Calculated properties

With r2SCAN ΔSCF on r2SCAN+rVV10 geometries, we obtain for an N atom (in C8H23HfN4; bonded to N, 2 C and Hf) of the adsorbed product of the step O-Hf(NEtMe)3* + Me2NNH2 → O-Hf(NEtMe)2(NHNMe2)* + HNEtMe (earlier: Hf(NEtMe)4 binds at O-H and loses NEtMe as HNEtMe) on SiO₂(101) (α-cristobalite, single SiOH: 4.9 nm⁻²) (surface coverage 0.61 nm⁻²) (remark: not checked against measurements; the product may have lower forms) a core-level N 1s binding-energy shift (relative to N bonded to N and 2 C in gaseous Me2NNH2) of 0.25 eV, an initial-state part of the N 1s shift (relative to N bonded to N and 2 C in gaseous Me2NNH2) of 1.60 eV and a final-state (screening) part of the N 1s shift (relative to N bonded to N and 2 C in gaseous Me2NNH2) of -1.35 eV. Calculations on the N-F pair (N(Ge)–Fᵢ) in germanium-I (at the measured lattice, charge 0, atom: N with 3 Ge at 1.94 to 1.96 Å and 1 F at 2.45 Å, part of the defect) with PBEsol ΔSCF on r2SCAN geometries (remark: such values missed their lab check; one k-point can split like atoms by about 0.3 eV) yield a N 1s core-level binding energy shift relative to substitutional N on the Ge site in charge state -1 of 0.19 eV. With r2SCAN ΔSCF, we obtain for a Sn substitutional on Al (Sn(Al)) in wurtzite aluminum nitride [#186] (charge +1, atom: N with 3 Al at 1.90 to 1.91 Å and 1 Sn at 2.03 Å, 2.0 Å from the defect) (remark: such values missed their lab check) a change in nitrogen 1s binding energy from its perfect-crystal value of 0.97 eV, a N 1s BE shift due to initial-state effects, relative to the perfect lattice of 1.22 eV and a screening contribution to the N 1s binding-energy shift with respect to the pristine crystal of -0.25 eV. With RPBE ΔSCF on r2SCAN+rVV10 geometries, we obtain for an N atom (bonded to H, C and N) of intact adsorbed benzotriazole on Ru(0001), with a quarter layer of O in hcp hollows (2×2) (coverage 0.99 per nm²) (remark: not checked against measurements) a core-level N 1s binding-energy shift (relative to N bonded to H, C and N in gaseous benzotriazole, after adding the adsorbate-free surface's work function) of -1.28 eV. With r2SCAN ΔSCF, we obtain for the S-N pair (S(Si)–Nᵢ) in diamond cubic silicon [#227] (charge +1, atom: N with 3 Si at 1.71 to 1.76 Å, part of the defect) (remark: such values missed their lab check; one k-point can split like atoms by about 0.3 eV) a N 1s core-level binding energy shift relative to substitutional N on the Si site in charge state -1 of -0.17 eV, an initial-state N 1s binding-energy shift with respect to the N_Si defect with charge -1 of -0.50 eV and a final-state component of the N 1s CLS (vs. N_Si with q = -1) of 0.33 eV. With RPBE ΔSCF on r2SCAN+rVV10 geometries, we obtain for an N atom (bonded to 2 C and Hf, and to Cu of the surface; one of 3 alike) of intact adsorbed HfCp(NMe2)3 on bare Cu(111) (coverage 0.67 per nm²) (remark: not checked against measurements) a N 1s CLS (ref.: N bonded to 2 C and Hf in HfCp(NMe2)3 gas, WF of adsorbate-free surface added) of 0.53 eV. Calculations on an N atom (in C10H24N3W; bonded to C and W; one of 2 alike) of the adsorbed product of the step N-H* + W(NtBu)2(NMe2)2 → N-W(NtBu)2(NMe2)* + HNMe2 on β-Si3N4(0001) with 6.0 NH2 and 6.0 NH per nm² (coverage 0.67 per nm²) with r2SCAN ΔSCF on r2SCAN+rVV10 geometries (remark: not checked against measurements; the product may have lower forms) yield a core-level N 1s binding-energy shift (relative to N bonded to C and W in gaseous W(NtBu)2(NMe2)2) of -0.96 eV, an initial-state part of the N 1s shift (relative to N bonded to C and W in gaseous W(NtBu)2(NMe2)2) of -0.17 eV and a final-state (screening) part of the N 1s shift (relative to N bonded to C and W in gaseous W(NtBu)2(NMe2)2) of -0.79 eV. With PBEsol ΔSCF on r2SCAN+rVV10 geometries, we obtain for an N atom (bonded to 2 C, and to Hf of the surface) of intact adsorbed imidazole on non-crystalline HfO₂ carrying 6.7 OH per nm² of surface (surface coverage 0.84 nm⁻²) (remark: not checked against measurements; one small patch, and a learned potential made the glass) a core-level N 1s binding-energy shift (relative to N bonded to 2 C in gaseous imidazole) of -0.40 eV. Calculations on an N atom (bonded to 2 C and Sn) of intact adsorbed Sn(NMe2)4 on CoSi₂(111) without adsorbates, its outer trilayer consisting of one Co plane between two Si planes (surface coverage 0.91 nm⁻²) with r2SCAN ΔSCF on r2SCAN+rVV10 geometries (remark: not checked against measurements; partly dissociated, with a bond stretched by over 18%; at best metastable, as a reacted form is lower; the hole is probably overscreened in this small cell; a charge-transfer final state, so the main line may lie higher) yield a Fermi-referenced nitrogen 1s binding energy plus the adsorbate-free surface's work function, minus the 1s binding energy of nitrogen bonded to 2 C and Sn in gaseous Sn(NMe2)4 of 0.10 eV and a final-state (screening) part of the N 1s shift (relative to N bonded to 2 C and Sn in gaseous Sn(NMe2)4, after adding the adsorbate-free surface's work function) of -1.75 eV. With PBEsol ΔSCF on HSE06 geometries, we obtain for an N atom (bonded to 3 Si at 1.71 to 1.78 Å; 3.4 Å from the defect's centre; 3.7 Å into the amorphous Si3N4 from the interface) at an N vacancy (charge -3; 5.8 Å into the amorphous Si3N4 from the interface) in a stack of SiO₂ with an underlying Si₃N₄ layer (remark: atoms' shifts narrowly missed their lab check; one small model of the interface; atoms move off their sites; not converged with the cell's size) a N 1s core-electron binding energy shift (ΔCEBE), zeroed at the interior average of the amorphous Si₃N₄ film without the defect of -1.58 eV and a N 1s initial-state shift with respect to the average binding energy in the interior of the amorphous Si₃N₄ without the defect of -1.53 eV. Calculations on an N atom (bonded to 3 C and In) of intact adsorbed (3-dimethylaminopropyl)dimethylindium on bare non-crystalline InGaZnO₄ (surface coverage 0.86 nm⁻²) with r2SCAN ΔSCF on r2SCAN+rVV10 geometries (remark: not checked against measurements; one small patch, and a learned potential made the glass; partly dissociated, with a bond stretched by over 18%; at best metastable, as a reacted form is lower) yield a core-level N 1s binding-energy shift (relative to N bonded to 3 C and In in gaseous InMe2(dmp)) of 1.17 eV, an initial-state part of the N 1s shift (relative to N bonded to 3 C and In in gaseous InMe2(dmp)) of 2.11 eV and a final-state (screening) part of the N 1s shift (relative to N bonded to 3 C and In in gaseous InMe2(dmp)) of -0.94 eV. Calculations on an N atom (in C6H18HfN3; bonded to 2 C and Hf, and to Mo of the surface) of reacted Hf(NMe2)4 (split into C6H18HfN3 (on Mo and O) and C2H6N (on Mo)) on Mo(110), with half a layer of O in threefold hollows (2×1) (coverage 0.89 per nm²) with PBEsol ΔSCF on r2SCAN+rVV10 geometries (remark: not checked against measurements; other products may be lower) yield a BE(N 1s) + Φ(adsorbate-free surface) − BE(N 1s, N bonded to 2 C and Hf in Hf(NMe2)4 gas) of 0.44 eV.